An Al atom (in AlBr2; bonded to 2 Br, and to 3 O of the surface) of the adsorbed product of the step O-H* + AlBr3 → O-AlBr2* + HBr on α-Al2O3 (0001) (hydroxylated, bridging OH: 15.3 nm⁻²) (surface coverage 0.73 nm⁻²) was studied in r²SCAN on r²SCAN+rVV10 geometries (remark: the product may have lower forms), where its initial-state Bader charge of Al (no core hole) equals 2.44 e, its Bader charge on Al in the core-hole state, including the charge of the hole equals 2.58 e and its Bader electrons gained by the adsorbate upon core-hole creation (overestimates the charge transfer) equals 0.34.